r²SCAN run on wz-CdSe (P6_3mc) with In substituting on 6.25% of the Cd sites, 1.1×10²¹ cm⁻³, periodic dopant array, charge state q = 0, cell fixed to the undoped r2SCAN+rVV10 lattice, no SOC (remark: not checked against measurements) finished: height of the Fermi level above the conduction band bottom in the undoped crystal with the same free-electron density and a uniform neutralising background = 1.508 eV
r2SCAN+rVV10 run on dimerized Si(100) slab (2×1 reconstruction, one terminal H per dimer atom), band of the antisymmetric Si-C stretch of CH3 bonded to Si (mixed with the rock of CH3 bonded to Si; 2 modes per cell) at the reacting site after the step Si-H* + SiMe3(NMe2) → Si-SiMe3* + HNMe2, cell area 1.2 nm² (remark: not checked against measurements; the product may have lower forms) finished: out-of-plane IR intensity per cell = 0.5 km/mol
PBEsol ΔSCF on r2SCAN+rVV10 geometries run on uncovered (111) face of aluminum, Ni atom (in C3NiO3; bonded to 3 C, and to 3 Al of the surface) of the adsorbed product of the step Ni(CO)4 → Ni(CO)3* + CO*, adsorption density 0.91 nm⁻² (remark: not checked against measurements; the product may have lower forms; less sure for a transition metal in a compound) finished: EB(Ni 2p3/2) + Φ(adsorbate-free surface) − EB(Ni 2p3/2 of Ni bonded to 4 C in gas-phase Ni(CO)4) = -2.80 eV
r²SCAN run on hafnon (HfSiO4), pair made of titanium at the hafnium position and fluorine at the oxygen position, charge 0, Cs symmetry, local vibrational mode: the only one, mainly a stretch of Si-F, in a phonon gap (remark: its lab check passed, but had no case like this) finished: mode frequency (harmonic) = 755 cm^-1, harmonic LVM frequency ω with one ³⁰Si instead of ²⁸Si at a distance of 1.65 Å from the defect F atom = 746 cm^-1
r²SCAN run on amorphous mixed oxide of indium, gallium and zinc in the atomic proportions 1:3:6, Ga atom (neighbours O at 1.83, 1.84 and 1.90 Å; H at 1.61 Å; nearest metal Zn at 2.99 Å; 1.61 Å from the defect) at an O vacancy holding one H (charge +1; as H on metal; the missing O was bonded to 2 Ga and 2 Zn; nearest metals Zn at 1.8 Å, Ga at 1.9 Å, Ga at 2.4 Å, Zn at 2.4 Å and Ga at 3.5 Å) (remark: such values missed their lab check; a learned potential made the glass) finished: C_Q (e²qQ/h) of ⁷¹Ga = 14.7 MHz, quadrupolar asymmetry = 0.00
HISS run on oxygen vacancy near the a-Hf0.5Zr0.5O2/a-SiO2 interface, 0.8 Å into the amorphous SiO2 from interface 1, total charge +1, reaction: H in the O vacancy → the vacancy + H on a nearby anion (remark: one path at one site in one model; not checked against measurements) finished: Ea (forward) = 1.26 eV, Ea,rev = 1.94 eV, EFS − EIS = -0.69 eV
LDA on r2SCAN+rVV10 geometries run on freestanding (101)-oriented Hf0.5Zr0.5O2 thin film 8 cation layers thick, cut from the ferroelectric orthorhombic Pca2_1 phase, polar along c, Hf and Zr ordered in alternate layers, after adsorption of 1 HCl on each face of the 37 Å² cell (remark: not checked against measurements; includes the effect of the field from its faces' net charge; it may have no barrier to the lower form; only metastable) finished: surface excess energy per unit area relative to the parent crystal and gaseous HCl at 0 K, averaged over both sides = 0.835 J m⁻², formation energy relative to monoclinic P21/c bulk and gas-phase HCl at 0 K = 283.1 meV per cation
rev-vdW-DF2 run on reaction Ta(NH2)Cp2* → Ta(NH2)(Cp)* + (Cp)* on N-terminated ε-TaN(10-11) (remark: this method puts whole depositions too far uphill) finished: reaction energy at infinite separation of the adsorbed species = -1.03 eV
HSE06-D3(BJ) on r2SCAN+rVV10 geometries run on one O atom on free-standing monolayer h-BN with a divacancy (remark: barely checked against measurements) finished: adsorption energy at the most favorable site (isolated-atom reference, positive if exothermic) = 9.42 eV, deepest-site energy referenced to half the gas-phase O2 energy, negative if favorable = -6.74 eV, deepest-site energy referenced to an adatom on the defect-free sheet = -8.02 eV
HSE run on hexagonal GaN, pair made of a nitrogen vacancy defect and lithium at the gallium position, charge 0, spin 1/2, about Cs symmetry, nucleus: Ga with 4 N at 1.93 to 1.98 Å, 6.21 Å from the atom with the most spin (remark: this charge is never the stable one) finished: ⁶⁹Ga nuclear quadrupole coupling eQV_zz/h = 9.32 MHz, η_EFG = 0.55, N↑ − N↓ in the atom's Voronoi cell = 0.003 electrons, s-orbital spin population in the atom's PAW sphere = 0.001 electrons, atomic p spin population ρp (PAW sphere) = 0.001 electrons, d contribution to the site's PAW-sphere spin magnetisation = 0.001 electrons
HSE06+rVV10 on r2SCAN+rVV10 geometries run on single titanium adatom on suspended monolayer MoSe2 (1H polytype) without defects (remark: the same calculation in r2SCAN+rVV10 missed its lab check; the saddle is unconfirmed; the highest hop lies on one face, not in the crossing) finished: penetration transition-state energy vs. free atom = -1.15 eV
r2SCAN on r2SCAN+rVV10 geometries run on bare Si0.5Ge0.5(100), with buckled dimers (p(2×2)), surface Si atom (bonded to Si and 2 Ge, and to N of the adsorbate; 0.4 Å below the adsorbate-free surface's top heavy atom) beside intact adsorbed SiMe2(NMe2)2, coverage 0.82 per nm² (remark: one random arrangement of the alloy; at best metastable, as a reacted form is lower) finished: ground-state Bader charge of Si = 0.47 e, Si Bader charge (core-hole state, incl. hole charge) = -0.21 e
ωB97M-V/C-PCM//B3LYP-D4 run on Si-N bond cleavage in Si(NHSiH3)2(OH)-NHSiH3 (silicon nitride cluster model) by HO2⁻ in water, O-O bond of HO2⁻ retained, 3 additional explicit water molecules, 1 M etchant, associative mechanism (remark: this method missed its lab check) finished: Gibbs free energy of association of the separated reactants into the reactant complex at 25 °C = -12.9 kJ/mol, Gibbs energy of activation Δ‡G for TS1 measured from the isolated reactants (formation of the Si-O bond, 25 °C) = 28.9 kJ/mol, Gibbs free energy of the first intermediate (adduct) relative to the separated reactants at 25 °C = 12.2 kJ/mol, free energy of the hydrogen-transfer transition state TS2 with respect to the isolated reactants at 25 °C = 46.3 kJ/mol, second-intermediate free energy referenced to the free reactants (adduct, 25 °C) = 36.1 kJ/mol, Gibbs energy ΔG at 25 °C of the third intermediate (an adduct) referenced to infinitely separated reactants = 36.1 kJ/mol
HSE06 on r2SCAN geometries run on Zn2SnO4 (P4122) doped to 3.1×10²¹ cm⁻³ with Ge on the Zn sublattice (12.5% of sites), periodically repeated neutral dopants, site with 4 O neighbors and point symmetry 2, r2SCAN lattice constants of the pristine host, no SOC (remark: not checked against measurements) finished: calculated host Eg without dopants = 3.228 eV
r2SCAN+rVV10 run on substrate-free film of 5 cation planes cleaved parallel to (111) from a rhombohedral HfO2 crystal (R3), a × b × c = 5.1 × 5.1 × 5.1 Å for indexing, each face covered with 1 HF per 44 Å² surface cell, faces identified by the polarization of the as-cut slab (remark: not checked against measurements) finished: energy of the parent bulk crystal relative to the bulk monoclinic (P21/c) phase = 189.1 meV per cation
HSE run on Al vacancy near the interface of Si3N4 deposited on the polar faces of Al0.25Ga0.75N, d = 1.4 Å from interface 2 into Al0.25Ga0.75N, (000-1) N-face of Al0.25Ga0.75N abutting Si3N4, NN: 4 N (remark: one site in one model) finished: total spin moment in charge state +3 = 0.00 μB, smallest N-N interatomic distance across the vacant site (charge state +3) = 1.27 Å
DD-r2SCAN run on sapphire (Al2O3), pair made of an interstitial hydrogen atom and fluorine at the oxygen position, N↑ − N↓ equivalent to 0 μB at q = +2 and 1 μB at q = +1, higher-lying local minimum at q = +2 (remark: one charge is never the lowest (negative U); the pair isn't bound at some charges; such values missed their lab check) finished: Franck–Condon energy EFC in final charge state +2, from the ground-state geometry of initial charge state +1 = 4.90 eV
r2SCAN on r2SCAN+rVV10 geometries run on Ce in place of Hf at the 180° domain wall on (100) in polar orthorhombic (Pca21) HfO2, with the tetragonal pattern reversed and the polar layers in register, charge 0, defect at (0, 0, 0) of the non-polar parent's cell, one defect per 51 Å² of wall, wall moving with oxygen crossing the cation plane (remark: not checked against measurements) finished: Eb (wall step through the defect, easier direction) = 0.009 eV, ΔE‡ of the domain-wall step through the defect, harder direction = 0.274 eV, Ea for domain-wall motion past the defect (overall, easy direction) = 0.380 eV, overall barrier to wall passage through the defect, higher-barrier direction = 0.427 eV, pristine-wall migration barrier for the same area of wall = 0.090 eV
r2SCAN+rVV10//rev-vdW-DF2 run on elementary step cyclo[C(CHO)CHCHCHCH]* → cyclo[C(CO)CHCHCHCH]* + H* on the Pt(111) surface (remark: not checked against measurements) finished: reaction energy at infinite separation of the adsorbed species = -0.48 eV
DLPNO-CCSD(T)/CBS//B3LYP-D4 plus ωB97M-V/SMD solvation run on the aqueous cleavage of the Ti-N bond of TiF3-NH2 (a cluster model of the oxidised surface of a nitride of Ti) by OH⁻, 3 further explicit waters, etchant at 1 mol/L, hydrolysis (remark: this method missed its lab check; includes the metal's uptake of water; the metal may hold too few waters) finished: Gibbs free energy of association of the separated reactants into the reactant complex at 25 °C = -183.3 kJ/mol, free energy change from the separate reactants to the Ti-N bond-breaking transition state at 25 °C = -149.0 kJ/mol, G_rel of the product complex (25 °C, reference: infinitely separated reactants) = -162.1 kJ/mol
GGA-PBEsol run on a-InGaZnO4 surface at a coverage of 6.9 OH/nm², band of the Si-O stretch of O bonded to Ga and Si (one mode per cell) at the reacting site after the step O-SiH2(NEt2)* + H2O → O-SiH2(OH)* + HNEt2 (earlier: SiH2(NEt2)2 binds at O-H and loses NEt2 as HNEt2), cell area 1.2 nm² (remark: such values missed their lab check in r2SCAN+rVV10; one small patch, and a learned potential made the glass; the product may have lower forms) finished: harmonic normal-mode frequency = 977 cm^-1
rev-vdW-DF2 run on unpassivated (110) face of rutile-structured GeO2, ordered monolayer of the amine C10H6F17N (R-NH2 → RNH2*, R = 1H,1H,2H,2H-perfluorodecyl), 3.74 molecules/nm², 2 per cell (remark: this kind of calculation missed its lab check; sensitive to the slab's thickness; such tilts were far too large) finished: average tilt of the tails away from the perpendicular to the surface = 21.5 deg
r²SCAN run on Ni3Si in Pm-3m, vacancy-assisted indium migration, starting from In_Ni + V_Ni, lowest-energy pair with In moved to the Si site finished: QTAIM charge of In in the ground-state configuration = 0.64 e, m_In, lowest-energy state = 0 μB, relaxation volume in the lowest-energy state = 6.5 Å³, shortest In-Ni distance in the lowest-energy state = 2.45 Å, shortest In-Si distance in the lowest-energy state = 2.83 Å
HSE06 ΔSCF on r2SCAN+rVV10 geometries run on germanium (100) surface in the 2×1 reconstruction with one hydrogen atom bonded to each dimer atom, O atom (in HO3Ru; bonded to Ru, and to Ge of the surface) of reacted RuO4 (split into GeHO3Ru (with GeH from the slab, on Ge) and O (on Ge)), adsorption density 0.78 nm⁻² (remark: its lab check passed, but had no case like this; other products may be lower; less sure, as electrons probably drifted into a level that the hole pulls down) finished: O 1s BE (vs. E_vac of the adsorbate-free surface, one-point calibration to experiment) = 533.86 eV
harmonic transition-state theory on RPBE//rev-vdW-DF2 run on reaction Ir(hfac)(CO)2* → Ir(CO)2* + hfac* on Ir(111) precovered with 1.2 hfac per nm², 1.61 nm² cell, hfac: hexafluoroacetylacetonate (remark: the barrier may be too high, as the path starts above the reactants' lowest state; DFT didn't follow the whole path; may be too fast, as any rise to the separated fragments isn't counted) finished: log₁₀ of the forward rate constant kf (s⁻¹) at 200 °C = -18.1, log₁₀ of the forward rate constant kf (s⁻¹) at 300 °C = -12.9, log₁₀ of the forward rate constant kf (s⁻¹) at 400 °C = -9.2, log10 γ (reaction probability per gas-phase collision with the surface, no blocking by the layer, 300 °C) = -28.3
TASK on r2SCAN+rVV10 geometries run on short-circuited W(110)/wurtzite Al0.67Sc0.33N(0001)/W(110) capacitor, 8 cation planes thick, ordered alloy with zigzag chains of the rarer cation, bcc W strained to fit the film, abrupt single-domain model, with 1/3 N removed for each outermost cation at its top interface, polarized toward the top interface (remark: not checked against measurements) finished: internal electric field along the film normal (positive along the polarization) = 0.8 MV/cm
B3LYP-D4/C-PCM run on first transition state in the aqueous cleavage of the Si-Sb bond of Si(OH)3-SbH2 (a cluster model of antimony-doped silicon) by OH⁻, 3 further explicit waters, etchant at 1 mol/L, associative path; at this point: Si-O forms finished: Si–Sb distance to the leaving group = 2.591 Å, imaginary frequency magnitude = 143 cm^-1, length of the forming Si–O bond = 2.455 Å, forming bond–leaving group bond angle = 77 deg
TASK run on Ge on Si's site near the interface of SiO2 on Si(001) (model 3), 1.6 Å into the amorphous SiO2 from interface 2, at a site bonded to 4 O (remark: one site in one model; shallow levels aren't counted) finished: equilibrium charge state for any Fermi level position in the Si gap = 0.00 e
r²SCAN run on amorphous In-Ga-Zn oxide (In:Ga:Zn = 2:1:3), hydroxyl's O at interstitial H (charge -1; with two electrons trapped on metals) (remark: such values missed their lab check; a learned potential made the glass; most sites may ionize in a larger cell; some sites aren't minima in HSE06; most sites include a lasting rearrangement of the glass; most sites are probably less stable than at charge +1) finished: site-averaged magnitude of C_Q for ¹⁷O (29 sites) = 4.96 MHz, smallest magnitude of C_Q = e²qQ/h for ¹⁷O among 29 sites = 1.35 MHz, unsigned ¹⁷O QCC (C_Q), max. over 29 sites = 7.54 MHz, 1σ variation over 29 sites in the unsigned ¹⁷O NMR quadrupolar coupling C_Q = 1.46 MHz, ¹⁷O NMR quadrupolar coupling magnitude abs(C_Q), averaged over the 5 sites with 2 O–In and 1 O–Zn bonds each = 4.19 MHz, ¹⁷O NMR quadrupolar coupling magnitude abs(C_Q), averaged over the 6 sites with 1 O–In and 2 O–Zn bonds each = 5.57 MHz
r²SCAN run on 4H-SiC in P6_3mc, pair made of fluorine at the carbon position and beryllium at the silicon position, lowest-energy structure taken separately for each charge (remark: not checked against measurements) finished: lowest eigenvalue of the elastic dipole tensor in charge state +1, with the Fermi level at the VBM (positive for lattice expansion) = 0.6 eV, middle eigenvalue of the elastic dipole tensor, charge state +1, EF at the valence band maximum (positive for lattice expansion) = 0.8 eV, highest principal component of the elastic dipole tensor, P_max (charge state +1, Fermi level at the valence band maximum, positive for expansion of the host) = 5.4 eV
r2SCAN+rVV10 run on Ru(0001), with a quarter layer of O in hcp hollows (2×2), gain peak (mostly the umbrella of CH3 bonded to Al) in the infrared difference spectrum (after less before, reacting groups only, field normal to the surface, 20 cm-1 line width) of the step AlMe3 → AlMe2* + Me*, 1.0 nm² cell (remark: such values missed their lab check in r2SCAN+rVV10; the product may have lower forms) finished: harmonic normal-mode frequency = 1197 cm^-1
transition-state theory on HSE06-D3(BJ)//r2SCAN+rVV10 run on bare InP(110) surface, reaction GeH4(g) → GeH3* + H* (dissociative adsorption; GeH3 goes to the In atom and H to the P atom) at two bonded surface atoms (bare In and bare P), 1.47 nm² surface cell (remark: r2SCAN+rVV10 missed its lab check on barriers) finished: log10 of the gas-surface reaction rate in s⁻¹ per free site at a reactant gas pressure of 1 Torr and 400 °C = -2.6, log10 of the gas-surface reaction rate in s⁻¹ per free site at a reactant gas pressure of 1 Torr and 550 °C = -1.4, log10 of the gas-surface reaction rate in s⁻¹ per free site at a reactant gas pressure of 1 Torr and 700 °C = -0.5, log10 of the rate constant in s⁻¹ from the adsorbed state at 400 °C = 3.5, log10 of the rate constant in s⁻¹ from the adsorbed state at 550 °C = 5.2, log10 of the rate constant in s⁻¹ from the adsorbed state at 700 °C = 6.4